Calculated properties

tetragonal In₂AlAs₃ (indium aluminum arsenide) in I4/mmm, tetragonal was studied in HSE06, where its calculated electronic band gap equals 0.00 eV. trigonal Mg₅HgS₄Te₂ in P3m1, trigonal was studied in LDA, where its harmonic average of the effective mass of holes over crystal directions equals 0.401 m0. Within r2SCAN+rVV10, monoclinic ZrVS₃Se in Pm, monoclinic (+0.75% uniaxial strain along [010]) is found to have a density of states within about 0.2 eV of the Fermi energy of 0.324 states/eV per atom, a spin polarization near EF of 80.19 % and a highest spin moment of any atom of 1.319 μ_B. Within GW (G0W0@r2SCAN), monoclinic Na₄GaBr₅ (sodium gallium bromide) in C2/m, monoclinic is found to have a calculated electronic band gap of 5.31 eV. Within PBEsol+DMFT, CsTlRuCl6 in F-43m is found to have a largest persistent d-electron local moment in the paramagnet of 1.742 μ_B and a largest instantaneous d-electron local moment of 2.126 μ_B. Within HSE12s, tetragonal ZrTiPd₂Cu₂Al₂ in P4̄m2, tetragonal is found to have a calculated electronic band gap of 0.00 eV. Sc4PTe4 in I4/m was studied in PET-OMat-S (machine-learned potential), where its single-crystal elastic constant C44 equals 23.05 GPa, its Poisson's ratio from the Hill-averaged bulk and shear moduli equals 0.227, its speed of sound (longitudinal, polycrystalline) equals 4.274 km s⁻¹, its transverse sound velocity vt of the polycrystalline aggregate equals 2.539 km s⁻¹ and its Debye temperature from elastic wave velocities equals 280.5 K. Within PET-OMat-S (machine-learned potential), tetragonal CaFePdSi₂ (calcium iron palladium silicide) in I4̄m2, tetragonal is found to have a mean atomic volume of 16.4 Å^3/atom. tetragonal BaAg₂TlSe₄ (barium silver thallium selenide) in I4̄2m, tetragonal was studied in r2SCAN+SOC, where its formation energy equals -0.75 eV atom⁻¹. Within MS1, rhombohedral Sc₂TlSe (scandium thallium selenide) in R3m, rhombohedral is found to have a formation energy of -0.99 eV atom⁻¹. ScPd6Pb2 in P-62m was studied in PBEsol, where its calculated electronic band gap equals 0.00 eV. Within r2SCAN, Ag7Pb in Fm-3m is found to have a D_calc of 10.74 g/cm³, a mean NN distance of 2.973 angstrom, a unit-cell parameter a of 8.410 angstrom and an average distance from the Pb site to its 12 nearest neighbors of 2.973 angstrom. orthorhombic tridymite (SiO₂) in C222₁, orthorhombic (-1% uniaxial strain along [100]) was studied in HSE06 (remark: doubtful), where its harmonic average of the effective mass of holes over crystal directions equals 2.426 m0. Within PBEsol, monoclinic In-Pd-Sn-Pb compound In₄Pd₆SnPb in C2/m, monoclinic is found to have a mean atomic volume of 17.8 Å^3/atom. Within r2SCAN, Pb2GeMgTe4 in Cmmm (at 6 GPa) is found to have a unit-cell parameter a of 8.590 angstrom, a unit-cell parameter b of 12.13 angstrom, a c lattice constant of 4.308 angstrom, a D_calc of 7.558 g/cm³, a mean NN distance of 3.020 angstrom and a smallest first-neighbour distance of lead of 3.034 angstrom. rhombohedral Ti-Nb-Au compound Ti₃Nb₃Au₂ in R32, rhombohedral was studied in HSE06, where its density of states within about 0.2 eV of the Fermi energy equals 0.343 states/eV per atom. Within PBEsol, tetragonal SnGeSi₆ in I4̄, tetragonal (-1.2% biaxial strain in the (100) plane) is found to have a mean atomic volume of 21.6 Å^3/atom. tetragonal SnPb₂Si₁₃ (tin lead silicide) in P4̄2m, tetragonal was studied in SG4, where its formation energy equals 0.20 eV atom⁻¹. Within r2SCAN+rVV10, tetragonal Mn-Co-Pt-Ni compound Mn₄CoPtNi₄ in P4/m, tetragonal (remark: not the ground state; doubtful: it relaxed to a cell whose proportions differ from the given one's by over 8%) is found to have a total magnetic moment per atom of 2.02 μB per atom. Within WC, SnSi5C6 in R3 (-3% uniaxial strain along [0001]) is found to have a calculated electronic band gap of 2.26 eV. Within r2SCAN+rVV10, trigonal Zr₄SnSe₆Te₄ in P3m1, trigonal is found to have a mean atomic volume of 28.1 Å^3/atom. trigonal Zr-Au-Mg compound Zr₂Au₄Mg₃ in P3̄m1, trigonal was studied in PET-MAD-S 1.6 (machine-learned potential) (remark: without LO-TO splitting), where its highest phonon wavenumber at q = 0 (without LO–TO splitting) equals 268 cm^-1. Within LDA, monoclinic Pb₂ZnO₂Cl₂ in C2/m, monoclinic is found to have a harmonic average of the effective mass of holes over crystal directions of 0.988 m0. triclinic Cu₂Ga₄S₆IBr in P1, triclinic (at 1.5 GPa) was studied in HSE06, where its calculated minimum direct band gap equals 2.318 eV.